V2Fe3Ge2 in R3m, (01-12) surface, ending in 2 V over 2 Fe, from the bulk band edges
functional: r2SCAN meta-GGA
IP: 3.9 eV

PtCeBa$_2$O$_6$ in Fm$\bar{3}$m, (110) face, terminated by 2 O over Ba$_2$CePtO$_2$, from the bulk band edges
functional: r2SCAN meta-GGA
IP: 5.8 eV

MgSrSbF in P4/nmm, (101) face, terminated by Sb over MgF, from the bulk band edges
functional: r2SCAN meta-GGA
IP: 5.0 eV

PdS$_2$O$_8$ in C2/m, (100) face, terminated by O over S, O and 2 O, from the bulk band edges
functional: r2SCAN+rVV10
IP: 9.3 eV

Al$_4$Sc$_2$Sr$_6$O$_{15}$ in C2, (100) face, terminated by O over O and SrScO, from the bulk band edges
functional: r2SCAN meta-GGA
IP: 6.3 eV

NiSb$_2$F$_8$ in C2/c, (001) face, terminated by F over F, from the bulk band edges
functional: r2SCAN+U
IP: 8.1 eV

Ag$_3$PSe$_4$ in Pmn2$_1$, (010) face, terminated by 2 Se over 2 Ag, from the bulk band edges
functional: HSE06 hybrid DFT
IP: 5.8 eV

In$_2$Cs$_3$Br$_9$ in P6$_3$/mmc, (10$\bar{1}$0) face, terminated by a half layer of Cs over Br, from the bulk band edges
functional: r2SCAN+rVV10
IP: 6.4 eV

magnesium tetraborate in Cmcm, (210) face, terminated by O (out of B$_3$O$_6$) over BO, B$_2$O$_3$ (out of B$_3$O$_6$), Mg, BO$_3$ (out of B$_3$O$_6$), BO, B$_3$O$_5$ (out of B$_3$O$_6$) and Mg, from the bulk band edges
functional: HSE06 hybrid DFT
IP: 9.5 eV

UPb$_2$TeO$_8$ in P2$_1$/c, (010) face, terminated by O over Pb, from the bulk band edges
functional: r2SCAN meta-GGA
IP: 6.2 eV

Y2Bi2O7 in P21, (101) surface, ending in 3 O over Bi, BiO2, BiO, YO2, BiO, Y, YO2 and YO3, from the bulk band edges
functional: r2SCAN meta-GGA
IP: 5.9 eV

Gd$_2$(C$_3$H$_2$O$_6$)$_3$·6H$_2$O in R32, (0001) face, terminated by 3 H over 3 H, 3 O and Gd, from the bulk band edges
functional: HSE06 hybrid DFT
IP: 7.2 eV

Sr$_2$BN$_2$Cl in Pnma, (100) face, terminated by Cl over Sr, from the bulk band edges
functional: r2SCAN meta-GGA
IP: 4.2 eV

RhAsO$_4$ in I4$_1$md, (101) face, terminated by a half layer of As over O, from the bulk band edges
functional: r2SCAN meta-GGA
IP: 6.4 eV

AlAgSeS in Cc, (110) face, terminated by Ag over Se, from the bulk band edges
functional: r2SCAN meta-GGA
IP: 5.9 eV

pyrite platinum diphosphide, (100) face, terminated by P over Pt, from the bulk band edges
functional: HSE06 hybrid DFT
IP: 6.0 eV